First-principles data

A carbon interstitial in ordered In$_{0.25}$Al$_{0.75}$As (No. 215) (an ordered alloy) was studied in DFT-HSE06 (remark: a charge may not be stable; a lower state may be missing; this method missed its lab check), where its lowest stable charge equals -2 e.
Within r2SCAN with HSE06 band edges, a boron interstitial in ordered Ga$_{0.75}$Al$_{0.25}$P (No. 215) (an ordered alloy) (remark: a lower state may be missing; a further charge may be stable) is found to have a lowest stable charge of -1 e.
Chromium on the aluminum site in luzonite Ga$_{0.75}$Al$_{0.25}$As (an ordered alloy) was studied in r2SCAN with HSE06 band edges (remark: a charge may not be stable; this method missed its lab check), where its lowest stable charge equals -2 e.
Within DD-RSH-CAM, barium on the aluminum site in ordered AlSb$_{0.75}$As$_{0.25}$ (No. 215) (an ordered alloy) (remark: this method missed its lab check) is found to have a lowest stable charge of -1 e.
Within DFT-HSE06, sodium on the aluminum site in ordered Ga$_{0.125}$Al$_{0.875}$N (No. 8) (an ordered alloy, on the 2a site with 4 N neighbours at a mean 1.90 Å) (remark: a lower state may be missing; a further charge may be stable) is found to have a lowest stable charge of -2 e.
Within DD-RSH-CAM, Gd on Al's site in rhombohedral LaAlO3 (R-3c) (remark: a further charge may be stable) is found to have a lowest stable charge of 0.00 e.
Within DFT-HSE06, iodine on the sulfur site in molybdenite (MoS$_{2}$) (No. 194) (remark: this method missed its lab check) is found to have a lowest stable charge of 0.00 e.
Within DFT-HSE06, Be on Ge's site in α-quartz GeO2 (P3121) is found to have a lowest stable charge of -2 e.